We ran HSE06 on r2SCAN geometries on an O atom (bonded to 1 In, 1 Ga and 1 Zn; 3.55 Å from the defect) at an O vacancy (charge +2; the missing O was bonded to 2 Ga and 1 Zn; nearest metals Ga at 1.9 Å, Zn at 1.9 Å, Ga at 2.0 Å, Zn at 3.2 Å and Zn at 3.3 Å) in melt-quenched amorphous InGaZnO4 (quench rate 3 K/ps) (remark: such values missed their lab check; a learned potential made the glass) and found that its quadrupole coupling C_Q of ¹⁷O is 5.04 MHz.